Compound & Case & Theory & Remark & Length of the shortest cobalt–cobalt bond [angstrom] & Longest Co–Co bond [angstrom] & Co–Cl bond length to the adsorbate [angstrom] \\
\hline
clean Co(0001) & surface Co atom (bonded to 9 Co, and to Cl of the adsorbate; 0.1 Å above the adsorbate-free surface's top heavy atom; one of 6 alike) beside reacted Cl2 (split into 2 × Cl (on Co)), adsorbate coverage of 1.19 per nm² & r2SCAN+rVV10 & other products may be lower & 2.43 & 2.50 & 2.33 \\